According to GGA-PBEsol, Al diffusion along the coincidence-site-lattice interface between Cu(111) and Ti(0001) (matched at 4:3 surface cells, rotated by 30°, Ti strained by -0.6% and -0.6%) (remark: the same calculation in r2SCAN missed its lab check; an idealized interface; may depend on the cell's width) has a segregation energy from the Cu lattice interior, most stable bulk site as reference (negative = stable segregation) of -0.01 eV.
According to r²SCAN, Zr diffusion along the Cu(111)/β-Si₃N₄(0001) coincidence interface (matched at 9:1 surface cells, rotated by 0°, Si3N4 strained by -0.3% and -0.3%) (remark: this method missed its lab check; an idealized interface; may depend on the cell's width) has a segregation energy from the Cu lattice interior, most stable bulk site as reference (negative = stable segregation) of -1.72 eV.
According to r²SCAN, Ta diffusion along the Σ3(111)[11̄0] symmetric tilt GB in fcc Cu (remark: this method missed its lab check) has a segregation energy from the Cu lattice interior, most stable bulk site as reference (negative = stable segregation) of -0.01 eV.